TiB$_2$ (space group P6/mmm), vacancy-assisted Cd migration, on Ti's site, paired with a vacancy of Ti | optB86b-vdW on r2SCAN geometries (remark: the same calculation in r2SCAN missed its lab check; may not be converged with the cell's size) | diffusion activation energy at constant vacancy concentration 5.28 eV
WSi$_2$ (space group I4/mmm), vacancy-assisted Cd migration, on Si's site, paired with a vacancy of Si | r2SCAN (remark: this method missed its lab check; may not be converged with the cell's size) | diffusion activation energy at constant vacancy concentration 0.94 eV
Ti$_2$AlN (space group P6$_3$/mmc), vacancy-assisted Sb migration, on Al's site, paired with a vacancy of Al | r2SCAN (remark: this method missed its lab check) | diffusion activation energy at constant vacancy concentration 0.38 eV
RhAl (space group Pm$\bar{3}$m), vacancy-assisted Bi migration, on Rh's site, paired with a vacancy of Rh | RPBE on r2SCAN geometries (remark: the same calculation in r2SCAN missed its lab check; may not be converged with the cell's size; an upper bound) | diffusion activation energy at constant vacancy concentration 2.66 eV
TaN (space group P-62m), Au migration by the vacancy mechanism, on Ta's site, paired with a vacancy of Ta | RPBE on r2SCAN geometries (remark: the same calculation in r2SCAN missed its lab check; may not be converged with the cell's size) | diffusion activation energy at constant vacancy concentration 3.66 eV
Ti$_2$N (space group P4$_2$/mnm), vacancy-assisted Pd migration, on Ti's site, paired with a vacancy of Ti | r2SCAN (remark: this method missed its lab check) | diffusion activation energy at constant vacancy concentration 1.76 eV
TiSi$_2$ (space group Cmcm), vacancy-assisted Mg migration, on Si's site, paired with a vacancy of Si, axes a < c < b | optB86b-vdW on r2SCAN geometries (remark: the same calculation in r2SCAN missed its lab check) | diffusion activation energy at constant vacancy concentration 0.57 eV
RhSi (space group Pnma), vacancy-assisted Cr migration, on Rh's site, paired with a vacancy of Rh, axes b < a < c | optB86b-vdW on r2SCAN geometries (remark: the same calculation in r2SCAN missed its lab check; an upper bound) | diffusion activation energy at constant vacancy concentration 2.63 eV
CuAl$_2$ (space group I4/mcm), vacancy-assisted Os migration, on Al's site, paired with a vacancy of Al | RPBE on r2SCAN geometries (remark: the same calculation in r2SCAN missed its lab check) | diffusion activation energy at constant vacancy concentration 0.73 eV
ZrB2 (space group P6/mmm), Na migration by the vacancy mechanism, on Zr's site, paired with a vacancy of Zr | RPBE on r2SCAN geometries (remark: the same calculation in r2SCAN missed its lab check; may not be converged with the cell's size; a lower, disordered structure isn't counted) | diffusion activation energy at constant vacancy concentration 5.23 eV
Ta$_2$N (space group P$\bar{3}$1m), vacancy-assisted Cr migration, on Ta's site, paired with a vacancy of Ta | optB86b-vdW on r2SCAN geometries (remark: the same calculation in r2SCAN missed its lab check) | diffusion activation energy at constant vacancy concentration 2.62 eV
NbC (space group Fm$\bar{3}$m), vacancy-assisted Cd migration, on C's site, paired with a vacancy of C | RPBE on r2SCAN geometries (remark: the same calculation in r2SCAN missed its lab check; the ideal crystal is unstable in this method) | diffusion activation energy at constant vacancy concentration 2.77 eV